DFT results

monoclinic YLuSi2O7 (C2/c) by vdW-DF-cx (remark: doubtful: it includes the strain energy of another functional's geometry) => formation energy -3.3 eV/atom
hexagonal Li5Co9As7 (P-6) by DFT-PBE => formation energy -0.4 eV/atom
tetragonal LuNi2B2C (lutetium nickel borocarbide) (I4/mmm) by RPBE (remark: doubtful: it includes the strain energy of another functional's geometry) => formation energy -0.5 eV/atom
monoclinic In6AsSb5 (Cm) by PET-MAD-S 1.6 (machine-learned potential) => formation energy -0.3 eV/atom
HfO2 (Pca21) by PBE+D3(BJ) => formation energy -3.5 eV/atom [measured: HfO2 (phase not stated): formation enthalpy -1113 kJ/mol (298 K)]
orthorhombic SiZr2SnO8 (Amm2) by MACE-MPA-0 (machine-learned potential) => formation energy -2.7 eV/atom
tetragonal MgLaScO4 (I4mm) by DFT-PBEsol => formation energy -3.1 eV/atom
trigonal Be3Hg2ZnTe6 (P3m1) by PET-MAD-S 1.6 (machine-learned potential) => formation energy -0.3 eV/atom
trigonal Lu2InGaSe6 (P-3m1) by DFT-PBEsol (remark: doubtful: it includes the strain energy of another functional's geometry) => formation energy -0.8 eV/atom
hexagonal MgZrInC (P-6m2) by LAK (remark: doubtful: it includes the strain energy of another functional's geometry) => formation energy -0.3 eV/atom
FePO4 (Cmcm) by DFT-PBE (remark: not the ground state) => formation energy -1.8 eV/atom [measured: FePO4 (heterosite, Pnma): formation enthalpy -2.165 eV/atom]
rhombohedral SnSi6C5Ge2 (R3m) by SevenNet-0 (machine-learned potential) (remark: doubtful: it includes the strain energy of another functional's geometry) => formation energy 0.2 eV/atom
trigonal Ga2BAs3 (P3m1) by DFT (r2SCAN) => formation energy -0.2 eV/atom
Sr2HfPbO6 (I4/m) by DFT (LDA) (remark: doubtful: it includes the strain energy of another functional's geometry) => formation energy -2.9 eV/atom
Zn5S3SeTe (R3m) by PBEsol+D3(BJ) (remark: doubtful: it includes the strain energy of another functional's geometry) => formation energy -0.6 eV/atom
orthorhombic WMo3O8 (Cmmm) by DFT (r2SCAN) (remark: doubtful: it includes the strain energy of another functional's geometry) => formation energy -2.1 eV/atom
hexagonal Sc2CuSiN4 (P-6m2) by PW91 (remark: doubtful: it includes the strain energy of another functional's geometry) => formation energy -0.7 eV/atom
orthorhombic Cs6Cl5Br (Cmmm) by revPBE (remark: doubtful: it includes the strain energy of another functional's geometry) => formation energy -1.8 eV/atom
cubic Cs2AgAlH6 (Fm-3m) by DFT-PBEsol => formation energy -0.1 eV/atom
AlCoPtNi (Pmm2) by PET-OMat-S (machine-learned potential) => formation energy -0.4 eV/atom
monoclinic YSc2In3N6 (Cm) by DFT-PBE => formation energy -0.7 eV/atom
tetragonal ZrSiTe (zirconium silicon telluride) (P4/nmm) by DFT-PBEsol => formation energy -0.9 eV/atom
tetragonal YSi2NbO8 (I-4m2) by DFT (r2SCAN) (remark: doubtful: it includes the strain energy of another functional's geometry) => formation energy -3.2 eV/atom
CoPd5Cl2, sheet by PET-OMat-S (machine-learned potential) => formation energy -0.1 eV/atom
orthorhombic TaW2ReSe8 (Pmm2) by PBE+D3(BJ) => formation energy -0.5 eV/atom
orthorhombic Cu3Cl2Br (Immm) by DFT-PBE => formation energy -0.2 eV/atom
trigonal Mo2W2Se7Te (P3m1) by PBE+D3(BJ) => formation energy -0.5 eV/atom
ilmenite cadmium titanium oxide (R-3) by SevenNet-l3i5 (machine-learned potential) => formation energy -2.3 eV/atom [measured: formation enthalpy -1186.6 kJ/mol (hexagonal, 298 K)]
rhombohedral CrFePt2Cd2 (R3m) by RPBE (remark: not the ground state; doubtful: it includes the strain energy of another functional's geometry) => formation energy 0.1 eV/atom
trigonal NbSiC2 (P3m1) by PET-OMat-S (machine-learned potential) => formation energy 0.1 eV/atom
trigonal PbSi5C5Sn (P3m1) by r2SCAN+rVV10 (remark: doubtful: it includes the strain energy of another functional's geometry) => formation energy -0.2 eV/atom
tetragonal HoMn4Co5Ga4 (I4/mcm) by DFT-PBE => formation energy -0.2 eV/atom